1. Rb₂SnO₂F₂ in I4/mmm: r2SCAN+rVV10 density 5.16 g/cm³, energy above competing phases 71 meV/atom, cohesive energy 4.23 eV/atom
2. Li₂Fe₃Te₂O₁₂ in P1: r2SCAN+U density 5.04 g/cm³, energy above competing phases 73 meV/atom
3. chromium(II) chloride in P2₁/c: r2SCAN+rVV10 density 3.00 g/cm³, energy above competing phases -28 meV/atom, cohesive energy 3.57 eV/atom [lab value: CrCl2 (Pnnm): density = 2.88 g/cm³ (298 K), cohesive energy = 3.58 eV per atom (heats of formation)]
4. CsNaSnO₃ in Cmcm: r²SCAN density 5.19 g/cm³, energy above competing phases 48 meV/atom, cohesive energy 4.05 eV/atom
5. Ca2Mn2PdSb4 in P4mm: r²SCAN density 5.88 g/cm³, energy above competing phases 47 meV/atom, cohesive energy 3.43 eV/atom, states at Fermi level 0.30 per eV per atom
6. (Se₅S₃)(Br₂)₂ in Cm: r2SCAN+D4 density 3.43 g/cm³, energy above competing phases 75 meV/atom
7. LuAuBi in Pnma: r²SCAN density 12.88 g/cm³, energy above competing phases 168 meV/atom, cohesive energy 3.94 eV/atom, states at Fermi level 0.34 per eV per atom
8. ThIr₂Si₂ in P4/nmm: r²SCAN density 12.89 g/cm³, energy above competing phases -95 meV/atom, cohesive energy 7.07 eV/atom, states at Fermi level 0.53 per eV per atom
9. Li2MgH4 in Pbam: r²SCAN density 1.07 g/cm³, energy above competing phases 20 meV/atom, cohesive energy 2.39 eV/atom
10. Ba₃Ti₃O₆(BO₃)₂ in P31m: r²SCAN density 4.95 g/cm³, energy above competing phases 12 meV/atom, cohesive energy 6.55 eV/atom
11. Mg₂HfZrN₄ in Imma: r²SCAN density 6.84 g/cm³, energy above competing phases 17 meV/atom, cohesive energy 5.96 eV/atom
12. SrAl₂H₂ in P-3m1: r²SCAN density 2.83 g/cm³, energy above competing phases 29 meV/atom, cohesive energy 3.10 eV/atom, states at Fermi level 0.05 per eV per atom